Calculated properties

Compound & Space group & Method & Result \\
\hline
orthorhombic Al$_{4}$GaIn$_{3}$La$_{2}$ & Amm2 & MACE-MPA-0 (machine-learned potential) & Voigt–Reuss–Hill shear modulus 22.66 GPa; E$_{Hill}$ 59.45 GPa; ω$_{max}$(Γ) of the simulation cell 287.1 cm⁻¹; ΔH$_{mix}$ relative to LaGa$_{2}$Al$_{2}$ (I4/mmm) and LaIn$_{2}$Al$_{2}$ (I4/mmm) -13.53 meV per atom; Voigt-Reuss-Hill Poisson ratio ν$_{VRH}$ 0.312; longitudinal wave speed c$_{L}$ in a polycrystal 3.840 km s⁻¹ \\
KGeAs & P63mc & PET-OMAD-S (machine-learned potential) & Voigt–Reuss–Hill shear modulus 20.51 GPa; E$_{Hill}$ 50.91 GPa; elastic modulus C$_{11}$ 63.96 GPa; elastic modulus C$_{12}$ 22.12 GPa; elastic modulus C$_{13}$ 18.37 GPa; elastic modulus C$_{33}$ 51.50 GPa \\
monoclinic AuBr$_{3}$IK$_{5}$ & Cm & PET-OMAD-S (machine-learned potential) & Voigt–Reuss–Hill shear modulus 6.41 GPa; E$_{Hill}$ 16.32 GPa; ω$_{max}$(Γ) of the simulation cell 127.9 cm⁻¹; ΔH$_{mix}$ relative to K$_{5}$AuI$_{4}$ (C2/m) and K$_{5}$AuBr$_{4}$ (C2/m) 3.446 meV per atom; Voigt-Reuss-Hill Poisson ratio ν$_{VRH}$ 0.272; longitudinal wave speed c$_{L}$ in a polycrystal 2.449 km s⁻¹ \\
trigonal Bi$_{2}$CdK$_{2}$Sn & P3m1 & PET-MAD-S 1.6 (machine-learned potential) & Voigt–Reuss–Hill shear modulus 8.81 GPa; E$_{Hill}$ 22.72 GPa; elastic modulus C$_{11}$ 39.61 GPa; elastic modulus C$_{12}$ 15.04 GPa; elastic modulus C$_{13}$ 7.73 GPa; elastic modulus C$_{33}$ 27.24 GPa \\
Sr2AlGa3S4Se4 & Pm & PET-OMat-S (machine-learned potential) & Voigt–Reuss–Hill shear modulus 18.97 GPa; E$_{Hill}$ 47.41 GPa; ω$_{max}$(Γ) of the simulation cell 429.6 cm⁻¹; ΔH$_{mix}$ relative to SrGa$_{2}$S$_{2}$Se$_{2}$ (Cccm) and SrAl$_{2}$S$_{2}$Se$_{2}$ (Cccm) 0.464 meV per atom; Voigt-Reuss-Hill Poisson ratio ν$_{VRH}$ 0.250; longitudinal wave speed c$_{L}$ in a polycrystal 3.830 km s⁻¹ \\
tetragonal beryllium telluride & P4$_{2}$/mnm & PBEsol & Voigt–Reuss–Hill shear modulus 23.89 GPa; E$_{Hill}$ 62.59 GPa; relative energy vs. the sphalerite-type polymorph 71.13 meV per atom; Voigt-Reuss-Hill Poisson ratio ν$_{VRH}$ 0.310; longitudinal wave speed c$_{L}$ in a polycrystal 4.213 km s⁻¹ \\
monoclinic Cd$_{2}$Cs$_{4}$SSe$_{3}$ & Cm & PBEsol & Voigt–Reuss–Hill shear modulus 6.48 GPa; E$_{Hill}$ 17.52 GPa; ω$_{max}$(Γ) of the simulation cell 245.9 cm⁻¹; ΔH$_{mix}$ relative to Cs$_{2}$CdS$_{2}$ (Ibam) and Cs$_{2}$CdSe$_{2}$ (Ibam) 1.545 meV per atom; Voigt-Reuss-Hill Poisson ratio ν$_{VRH}$ 0.351; longitudinal wave speed c$_{L}$ in a polycrystal 2.462 km s⁻¹ \\
tetragonal Hg$_{3}$SeSnTe$_{3}$ & P4/mmm & PET-OMAD-S (machine-learned potential) & Voigt–Reuss–Hill shear modulus 18.26 GPa; E$_{Hill}$ 49.19 GPa; elastic modulus C$_{11}$ 74.22 GPa; elastic modulus C$_{12}$ 50.53 GPa; elastic modulus C$_{13}$ 34.30 GPa; elastic modulus C$_{33}$ 95.51 GPa \\
cubic AgBaBiSr & F-43m & PBEsol & Voigt–Reuss–Hill shear modulus 19.35 GPa; E$_{Hill}$ 48.64 GPa; elastic modulus C$_{11}$ 62.16 GPa; elastic modulus C$_{12}$ 18.94 GPa; elastic modulus C$_{44}$ 17.97 GPa; Voigt-Reuss-Hill Poisson ratio ν$_{VRH}$ 0.257 \\
orthorhombic AsCa$_{2}$N$_{3}$ & Cmc2$_{1}$ & PET-OMat-S (machine-learned potential) & Voigt–Reuss–Hill shear modulus 43.92 GPa; E$_{Hill}$ 114.8 GPa; ω$_{max}$(Γ) of the simulation cell 764.2 cm⁻¹; Voigt-Reuss-Hill Poisson ratio ν$_{VRH}$ 0.307; longitudinal wave speed c$_{L}$ in a polycrystal 6.695 km s⁻¹; speed of sound (shear waves, polycrystal) 3.530 km s⁻¹ \\
LaYNb4Ru6 & I4/mmm & MACE-MPA-0 (machine-learned potential) & Voigt–Reuss–Hill shear modulus 46.53 GPa; E$_{Hill}$ 126.5 GPa; ω$_{max}$(Γ) of the simulation cell 205.3 cm⁻¹; ΔH$_{mix}$ relative to YNb$_{2}$Ru$_{3}$ (P4/mmm) and LaNb$_{2}$Ru$_{3}$ (P4/mmm) 10.98 meV per atom; Voigt-Reuss-Hill Poisson ratio ν$_{VRH}$ 0.359; longitudinal wave speed c$_{L}$ in a polycrystal 4.775 km s⁻¹ \\
orthorhombic Pd$_{5}$Ti & Cmmm & MACE-MPA-0 (machine-learned potential) & Voigt–Reuss–Hill shear modulus 64.52 GPa; E$_{Hill}$ 171.4 GPa; Voigt-Reuss-Hill Poisson ratio ν$_{VRH}$ 0.328; longitudinal wave speed c$_{L}$ in a polycrystal 4.900 km s⁻¹; speed of sound (shear waves, polycrystal) 2.479 km s⁻¹; Debye temperature from elastic constants 333.4 K \\
trigonal ClF$_{2}$Na$_{3}$ & P-3m1 & PBEsol & Voigt–Reuss–Hill shear modulus 23.00 GPa; E$_{Hill}$ 57.43 GPa; elastic modulus C$_{11}$ 67.40 GPa; elastic modulus C$_{12}$ 24.54 GPa; elastic modulus C$_{13}$ 24.23 GPa \\
monoclinic S$_{4}$SiTe & P2/m & PET-MAD-S 1.6+D3(BJ) (machine-learned potential) & Voigt–Reuss–Hill shear modulus 22.52 GPa; E$_{Hill}$ 55.92 GPa; Voigt-Reuss-Hill Poisson ratio ν$_{VRH}$ 0.241 \\
orthorhombic C$_{4}$K$_{3}$N$_{4}$Na & Fmm2 & PET-OMAD-S (machine-learned potential) & Voigt–Reuss–Hill shear modulus 5.28 GPa; E$_{Hill}$ 14.46 GPa; ω$_{max}$(Γ) of the simulation cell 2113 cm⁻¹; Voigt-Reuss-Hill Poisson ratio ν$_{VRH}$ 0.371; longitudinal wave speed c$_{L}$ in a polycrystal 3.946 km s⁻¹; speed of sound (shear waves, polycrystal) 1.787 km s⁻¹ \\
KSnH & P21/m & PET-MAD-S 1.6 (machine-learned potential) & Voigt–Reuss–Hill shear modulus 10.52 GPa; E$_{Hill}$ 25.82 GPa; Voigt-Reuss-Hill Poisson ratio ν$_{VRH}$ 0.228; longitudinal wave speed c$_{L}$ in a polycrystal 3.060 km s⁻¹; speed of sound (shear waves, polycrystal) 1.817 km s⁻¹; Debye temperature from elastic constants 198.2 K \\